DFT results

- LiTaPtHg in F-43m, no. 216: PBEsol ΔE_f -0.26 eV/atom
- PbMg2CdZn2Se6 in Cm: r2SCAN hole effective mass (harmonic mean over directions) 1.348 m₀, largest normal-mode wavenumber at the simulation cell's Brillouin-zone center 309.3 cm-1
- half-Heusler TiCoAs in F-43m, no. 216, at p = 12 GPa: r2SCAN (remark: without LO-TO splitting) maximum zone-center phonon frequency (no LO-TO splitting) 324 cm-1
- ScCo2Sn in Fm-3m, at 10 GPa: HISS (remark: doubtful) lowest optical phonon frequency at Γ (imaginary shown as negative) 181.8 cm-1
- MgLa3Y2 in P4/mmm, no. 123: PBEsol lowest optical phonon frequency at Γ (imaginary shown as negative) 50.53 cm-1
- HfIn3 in Fmmm: PBEsol average DOS within approximately ±0.4 eV of the Fermi level 0.360 states/eV per atom, largest normal-mode wavenumber at the simulation cell's Brillouin-zone center 169.5 cm-1
- VMnGa in I4mm, no. 107: LDA average DOS within approximately ±0.2 eV of the Fermi level 1.025 states/eV per atom, average v_F 2.136 10⁵ m/s, Hill-averaged shear modulus G_H 100.3 GPa, modulus of elasticity (Hill average) 261.1 GPa, elastic stiffness coefficient c11 346.3 GPa, elastic stiffness coefficient c12 163.1 GPa
- CaMnAs in P4/nmm, on the lattice of BaMnAs: LDA magnetic moment per atom 0.68 μ_B/atom